compound	space group	system	functional	remark	result
SnCu	-	(10-10) film, about 7 Å thick, with Au for the outermost Sn	RPBE	-	density of states within about 0.2 eV of the Fermi level 0.448 states/eV per atom
TiSi	No. 65	-	LDA	-	density of states within about 0.2 eV of the Fermi level 0.541 states/eV per atom
HfSnS₃Se	No. 8	-	LDA	doubtful	density of states within about 0.2 eV of the Fermi level 0.150 states/eV per atom
Fe₂CoPt(010) surface	No. 71	8.5 Å film	LDA	-	density of states within about 0.2 eV of the Fermi level 1.129 states/eV per atom; spin polarisation near the Fermi level -65.04 %; largest spin moment on one atom 2.858 μB
Nb₂W₃Mo₂(100) surface	No. 12	9.9 Å film	LDA	-	density of states within about 0.2 eV of the Fermi level 0.765 states/eV per atom
LuNi₄P₂(001) surface	No. 136	5.3 Å film	r²SCAN	-	density of states within about 0.2 eV of the Fermi level 0.893 states/eV per atom
CoNi₂Si₆(001) surface	No. 71	11.4 Å film	GGA-PBE	-	density of states within about 0.2 eV of the Fermi level 0.231 states/eV per atom
CoNiSi₂(001) surface	No. 4	4.5 Å film	GGA-PBE	-	density of states within about 0.2 eV of the Fermi level 0.564 states/eV per atom
D019 MoCo₃(0001) surface	-	6.1 Å film	GGA-PBE	-	density of states within about 0.2 eV of the Fermi level 1.031 states/eV per atom; spin polarisation near the Fermi level -44.04 %; largest spin moment on one atom 0.881 μB
Hf₂TeSe₃	No. 164	ultrathin sheet, 2 layers	LDA	doubtful	density of states within about 0.2 eV of the Fermi level 0.119 states/eV per atom
TaC	-	(001) thin film, about 11 Å thick, with Nb for the outermost Ta	GGA-PBEsol	-	density of states within about 0.2 eV of the Fermi level 0.335 states/eV per atom
W2SeTe3	Pm	sheet, 3 layers	PBE+D3(BJ)	-	density of states within about 0.2 eV of the Fermi level 0.200 states/eV per atom
hcp Pb(0001) surface	No. 194	5.8 Å film	GGA-PBEsol	-	density of states within about 0.2 eV of the Fermi level 0.503 states/eV per atom
HfN	No. 194	-	GGA-PBEsol	-	density of states within about 0.2 eV of the Fermi level 0.253 states/eV per atom
Ti2HgSn	Pmmm	(110) surface, 7.3 Å film	revPBE	-	density of states within about 0.2 eV of the Fermi level 1.321 states/eV per atom
IrInBi(110) surface	No. 216	11.4 Å film	GGA-PBEsol	-	density of states within about 0.2 eV of the Fermi level 0.551 states/eV per atom
Ta	-	(111) thin film, about 10 Å thick, with Fe for the outermost Ta	r²SCAN	-	density of states within about 0.2 eV of the Fermi level 1.277 states/eV per atom; spin polarisation near the Fermi level 10.11 %; largest spin moment on one atom 2.641 μB
SiTiN₂	No. 166	-	MS2	-	density of states within about 0.2 eV of the Fermi level 0.149 states/eV per atom
VO₂(R)	-	(100) facet, 6.8 Å film	GGA-PBE	-	density of states within about 0.2 eV of the Fermi level 0.406 states/eV per atom; spin polarisation near the Fermi level 98.96 %; largest spin moment on one atom 1.469 μB
PtAu(110) surface	No. 123	6.0 Å film	GGA-PBE	doubtful: the k-mesh, or the interpolation on it, may be too coarse	density of states within about 0.2 eV of the Fermi level 0.936 states/eV per atom
InPN2	P3m1	sheet, 1 layer	LDA	-	density of states within about 0.2 eV of the Fermi level 0.225 states/eV per atom
ZrCuSiAs(100) surface	No. 129	9.1 Å film	GGA-PBE	-	density of states within about 0.2 eV of the Fermi level 0.401 states/eV per atom
1T-TaS₂	No. 164	ultrathin sheet, 1 layer	PBE+D3(BJ)	-	density of states within about 0.2 eV of the Fermi level 0.489 states/eV per atom
Sb₂InP₃(112̄0) surface	No. 187	9.2 Å film	PBE+D3(BJ)	-	density of states within about 0.2 eV of the Fermi level 0.313 states/eV per atom
PtAu₅(100) surface	No. 12	21.2 Å film	GGA-PBE	-	density of states within about 0.2 eV of the Fermi level 0.373 states/eV per atom
Rh₂CdPb₃(110) surface	No. 42	10.0 Å film	GGA-PBE	-	density of states within about 0.2 eV of the Fermi level 0.707 states/eV per atom
MnFe₂CoNi₂(001) surface	No. 10	12.2 Å film	GGA-PBE	-	density of states within about 0.2 eV of the Fermi level 0.671 states/eV per atom; spin polarisation near the Fermi level -37.43 %; largest spin moment on one atom 3.222 μB
HfC	-	(001) film, about 12 Å thick, with Zr for the outermost Hf	GGA-PBE	-	density of states within about 0.2 eV of the Fermi level 0.152 states/eV per atom
NbWS₂Se₂	No. 8	ultrathin sheet, 2 layers	LDA	-	density of states within about 0.2 eV of the Fermi level 0.554 states/eV per atom
BaIn₄	-	(100) thin film, about 7 Å thick, with Li for the outermost In	r²SCAN+rVV10	doubtful	density of states within about 0.2 eV of the Fermi level 0.600 states/eV per atom
Ti2VC3	Immm	(001) surface, 4.5 Å film	LDA	-	density of states within about 0.2 eV of the Fermi level 0.548 states/eV per atom
Zr₂BC(101̄0) surface	No. 166	3.9 Å film	AM05	-	density of states within about 0.2 eV of the Fermi level 0.416 states/eV per atom